Computed values

Compound & Symmetry & System & Method & Remark & ²⁹Si Fermi contact term [MHz] & Anisotropic part b of the silicon-29 hyperfine interaction (where A∥ = a + 2b) [MHz] \\
\hline
beta-silicon nitride & P6₃/m, #176 & iron interstitial defect, charge -2, spin 1, about Cs symmetry, nucleus: Si with 4 N at 1.80 to 1.82 Å and 1 Fe at 2.42 Å, 2.42 Å from the atom with the most spin & PBEsol on HSE06 geometries & the isotropic part lacks core polarization & 30.8 & 0.67 \\
3C-silicon carbide & - & silicon-site vacancy adjacent to a substitutional oxygen impurity at the carbon site, 3C polytype, charge +1, spin 3/2, about C3v symmetry, nucleus: Si with 4 C at 1.84 to 1.89 Å, 1.84 Å from the atom with the most spin, mean of 6 alike & r2SCAN on HSE06 geometries & a state with opposed spins is lower; not HSE06's ground state; the isotropic part lacks core polarization & 11.1 & 0.18 \\
sinoite (disilicon dinitride oxide) & - & substitutional copper impurity at the silicon site, charge 0, spin 3/2, about C1 symmetry, nucleus: Si with 1 O at 1.62 Å and 3 N at 1.71 to 1.73 Å, 3.16 Å from the atom with the most spin & r2SCAN on HSE06 geometries & the isotropic part lacks core polarization & 6.90 & -0.37 \\
diamond cubic silicon & Fd3̄m, #227 & fluorine interstitial defect adjacent to a monovacancy, charge 0, spin 1/2, about Cs symmetry, nucleus: Si with 3 Si at 2.35 to 2.48 Å, 3.84 Å from the atom with the most spin, mean of 2 alike & DD-PBE0 on HSE06 geometries & the isotropic part lacks core polarization & -33.3 & -1.61 \\
quartz (silica) & P3₂21, #154 & silicon-site vacancy adjacent to a substitutional arsenic impurity at the silicon site, charge 0, spin 1/2, about C1 symmetry, nucleus: Si with 4 O at 1.60 to 1.69 Å, 2.44 Å from the atom with the most spin & r2SCAN on HSE06 geometries & the isotropic part lacks core polarization & 12.1 & 0.72 \\
zinc-blende SiGe & F4̄3m, #216 & silicon–germanium divacancy, an ordered alloy, charge +1, spin 1/2, about Cs symmetry, nucleus: Si with 4 Ge at 2.39 to 2.42 Å, 3.94 Å from the atom with the most spin, mean of 2 alike & HSE & the isotropic part lacks core polarization & -22.1 & -3.22 \\